Simulation summary

At the rev-vdW-DF2 level, Ru(cyclo[C(CHCH3)CHCHCHCH])(EtCp) adsorbed on Ru(0001) shows a net Bader charge on the adsorbate of -0.34 e, a work function change on adsorption (one adsorbate per 1.59 nm²) of -1.36 eV and a highest harmonic wavenumber of the adsorbate of 3144 cm-1.
According to r2SCAN+rVV10, hexafluoroacetylacetone (enol) adsorbed on amorphous SiO2 with 2.1 OSiMe3 and 2.1 OH per nm² (undissociated, 0.69 molecules/nm²) (remark: one small patch, and a learned potential made the glass; the surface is metastable, as it has a lower form) has a net Bader charge on the adsorbate of -0.05 e and a vacuum level shift on adsorption of 0.11 eV.
At the r2SCAN+rVV10 level, WCl5 on β-Si3N4(0001) (6.0 F/nm², 6.0 NH/nm²) (undissociated, 0.67 molecules/nm²) shows a net Bader charge on the adsorbate of 0.01 e, a vacuum level shift on adsorption of 0.28 eV and a magnitude of the adsorbate's Hirshfeld spin moment of 0.98 μB.
At the r2SCAN+rVV10 level, GaMe3 adsorbed on bare β-Mo2N(001) (undissociated, 0.69 molecules/nm²) (remark: the surface is metastable, as it has a lower form) shows a net Bader charge on the adsorbate of -0.49 e and a work function change on adsorption of -0.26 eV.
At the rev-vdW-DF2 level, MoCp(CO)2 adsorbed on Mo(111) shows a net Bader charge on the adsorbate of -2.71 e, a work function change on adsorption (one adsorbate per 1.55 nm²) of -0.16 eV and a highest harmonic wavenumber of the adsorbate of 3091 cm-1.
According to rev-vdW-DF2, Pt(cyclo[C(CH2)CHCHCHCH])(CH3)3 adsorbed on Si-terminated PtSi(011) (axes b < a < c) (remark: a pose with a barely broken bond is lower; some starts fell apart, so it may be short-lived) has a net Bader charge on the adsorbate of -0.56 e, a work function change on adsorption (one adsorbate per 1.58 nm²) of -1.04 eV and a highest harmonic wavenumber of the adsorbate of 3135 cm-1.
According to r2SCAN+rVV10, ZrCl4 adsorbed on TiN(111) with a full monolayer of NH at the next N lattice sites (undissociated, 1.08 molecules/nm²) (remark: an idealized termination) has a net Bader charge on the adsorbate of -0.20 e and a work function change on adsorption of 3.34 eV.
At the r2SCAN+rVV10 level, NMe3 adsorbed on bare cubic TaN(100), distorted (coverage 0.65 per nm², intact) (remark: the thin slab distorts; the surface is metastable, as it has a lower form) shows a net Bader charge on the adsorbate of 0.00 e and a work function change on adsorption of -0.63 eV.
According to rev-vdW-DF2, SiH2N(C(CH3)(NCH3))(CH3) adsorbed on the Ir(111) surface has a net Bader charge on the adsorbate of 0.25 e, a work function change on adsorption (one adsorbate per 1.03 nm²) of -1.32 eV and a highest harmonic wavenumber of the adsorbate of 3041 cm-1.
At the r2SCAN+rVV10 level, O2 on an initially clean (110) surface of RuO2 (undissociated, 0.85 molecules/nm²) (remark: the slab's magnetism is unchecked; the slab's magnetism is probably much exaggerated) shows a net Bader charge on the adsorbate of -0.51 e, a work function change on adsorption of 0.37 eV and a magnitude of the adsorbate's Hirshfeld spin moment of 0.62 μB.
At the rev-vdW-DF2 level, SiH2Br adsorbed on Si-terminated C54-TiSi2(111) shows a net Bader charge on the adsorbate of -0.37 e, a work function change on adsorption (one adsorbate per 1.36 nm²) of 0.28 eV and a highest harmonic wavenumber of the adsorbate of 2086 cm-1.
At the rev-vdW-DF2 level, SiH3(ads) on Si-terminated t-MoSi2(112) (F precoverage = 14.5 nm⁻²) (lateral cell area: 1.24 nm²) (remark: the surface itself rearranges; the layer rearranges into a higher form than its reference, and a lower one may exist; an adsorbed state may be short-lived; the layer has a lower arrangement that the search missed; may include a further rebuilding of the surface) shows a net Bader charge on the adsorbate of 0.32 e, a work function change on adsorption of -0.62 eV and a highest harmonic wavenumber of the adsorbate of 2208 cm-1.